Simulation summary

compound & symmetry & functional & remark & mixing enthalpy with respect to Fm$\bar{3}$m ScN and Fm$\bar{3}$m ScAs [meV atom⁻¹] \\
\hline
Sc$_4$As$_3$N & Pm$\bar{3}$m, cubic & r2SCAN-L & doubtful: the cell and its end members may not have kept one structure & 361.0 \\
Sc2AsN & P4/mmm & DFT (LDA) & doubtful: it includes the strain energy of another functional's geometry & 562.3 \\